{"compound": "4H-zinc sulphide", "system": "Sn atom occupying a S lattice site (site 1 of 2), 1 of 16 replaced", "method": "DFT-r2SCAN", "substitutional energy [eV]": 4.75}
{"compound": "orthorhombic HfVSi", "space_group": "Fmmm, #69", "method": "MACE-MPA-0 (machine-learned potential)", "V/N [Å3/atom]": 15.9}
{"compound": "LaRhPtAl2", "space_group": "P4/nmm", "system": "(100) surface, 6.5 Å film", "method": "DFT-r2SCAN", "surface energy per unit area [J/m^2]": 1.49}
{"compound": "Co3Pt5", "space_group": "P4/mmm", "system": "(110) surface, 3.8 Å film", "method": "DFT-r2SCAN", "electronic density of states near the Fermi level (within about 0.2 eV) [states/eV per atom]": 0.875, "spin polarization near E_F [%]": -50.52, "maximum site-projected spin moment [μ_B]": 2.289}
{"compound": "SrSnO3", "space_group": "Imma", "system": "Rh substituting for Sn, 12.5% Rh", "method": "DFT-HSE06", "remark": "doubtful", "calculated largest spacing between adjacent energy levels near the Fermi level [eV]": 1.804, "experiment": "undoped SrSnO3 (Pnma): band gap = 4.0 eV (approximate value)"}
{"compound": "monoclinic Co4Ag4Cu3Ru", "space_group": "Cm, #8", "method": "DFT-r2SCAN", "density [g/cm³]": 9.651, "average distance from each atom to its closest neighbor [angstrom]": 2.514, "unit-cell parameter a [angstrom]": 9.009, "b lattice parameter [angstrom]": 5.475, "c-axis length [angstrom]": 7.618, "conventional unit cell angle β [deg]": 118.6}
{"compound": "trigonal MgZn2P2", "space_group": "P-3m1, #164", "method": "WC", "calculated bandgap energy [eV]": 0.45}
{"compound": "cubic Cu3AsS4", "space_group": "P-43m, #215", "system": "Li atom occupying an As lattice site, 1 of 8 replaced", "method": "DFT-r2SCAN", "electronic density of states near the Fermi level (within about 0.4 eV) [states/eV per atom]": 0.439}
{"compound": "orthorhombic Pt4CuAl3(100) slab", "space_group": "Fmmm, #69", "system": "9.9-Å-thick slab", "method": "DFT-PBEsol", "work function φ [eV]": 4.95}
{"compound": "tetragonal Co4Ni", "space_group": "I4/m, #87", "method": "PET-OMat-S (machine-learned potential)", "elastic tensor component C44 [GPa]": 139.2, "Poisson's ratio (Voigt–Reuss–Hill average)": 0.263, "longitudinal sound velocity v_l (polycrystalline) [km/s]": 5.719, "speed of sound (shear waves, polycrystal) [km/s]": 3.241, "θ_D from the mean sound velocity [K]": 484.9}
{"compound": "cubic Ni3Ga7", "space_group": "Im-3m, #229", "system": "neutral Ni interstitial, 40-atom cell, Ga-rich growth conditions", "method": "DFT-HSE06", "remark": "doubtful: it includes the strain energy of another functional's geometry", "defect formation energy [eV]": 1.61}
{"compound": "CsCl-type VRu(110) slab", "system": "8.4-Å-thick slab", "method": "DFT-HSE06", "calculated bandgap energy [eV]": 0.00, "experiment": "bulk VRu (CsCl type, Pm-3m): band gap = 0 eV (a metal, no gap)"}
{"compound": "monoclinic Pt3TaTeSe7", "space_group": "Pm, #6", "method": "HSE06+D3(BJ)", "electronic density of states near the Fermi level (within about 0.4 eV) [states/eV per atom]": 0.289}
{"compound": "trigonal Sn2Sb2Te5", "space_group": "P-3m1, #164", "system": "neutral H in an interstitial position, 36-atom simulation cell, with respect to the elemental phases", "method": "DFT (LDA)", "remark": "doubtful: it includes the strain energy of another functional's geometry", "defect formation energy [eV]": 0.72}
{"compound": "orthorhombic Sc4In3N7", "space_group": "Imm2, #44", "system": "C atom occupying a N lattice site (site 3 of 7), 1 of 14 replaced", "method": "DFT-r2SCAN", "remark": "doubtful: the moment doesn't fit the electron count, so bands are partly filled on this k-mesh", "net spin magnetization integrated over the cell [μ_B]": 0.750, "maximum site-projected spin moment [μ_B]": 0.293}
{"compound": "tetragonal Pt4Pd4Bi(100) slab", "space_group": "I4/mmm, #139", "system": "8.5-Å-thick slab", "method": "HISS", "remark": "doubtful: the average over energy may be far from the value at the Fermi level itself, and can even change the other way", "electronic density of states near the Fermi level (within about 0.2 eV) [states/eV per atom]": 0.424}